First-principles data

compound & symmetry & system & functional & remark & a$_{iso}$(⁹¹Zr) [MHz] \\
\hline
monoclinic ZrO$_2$ & P2$_1$/c, monoclinic & Ca substitutional on Zr, charge -1, spin 1/2, about C1 symmetry, nucleus: Zr with 7 O at 2.05 to 2.26 Å, 4.77 Å from the atom with the most spin & HSE & this charge is never the stable one; the isotropic part is numerically unsure by about 3 MHz; the isotropic part lacks core polarization & -1.24 \\
zircon (ZrSiO$_4$) & - & vacancy–P defect pair (V$_{O}$–P$_{Si}$), charge 0, spin 1/2, about Cs symmetry, nucleus: Zr with 7 O at 2.12 to 2.28 Å, 3.67 Å from the atom with the most spin & r2SCAN on HSE06 geometries & hardly checked against measurements for such a metal; much of the isotropic part may be the PAW potential's error; the isotropic part is numerically unsure by about 3 MHz; the orbital term is left out, and may be large; the isotropic part lacks core polarization; in a test radical the isotropic part was over 25% off the all-electron value & 4.20 \\
HfZrO$_4$ & Pc, monoclinic & W–La defect pair (W$_{Hf}$–La$_{Zr}$), polar orthorhombic phase, Hf and Zr in alternate (001) planes, charge -2, spin 3/2, about C1 symmetry, nucleus: Zr with 7 O at 2.05 to 2.22 Å, 3.48 Å from the atom with the most spin & HSE & hardly checked against measurements for such a metal; the isotropic part is numerically unsure by about 3 MHz; the isotropic part lacks core polarization & -4.84 \\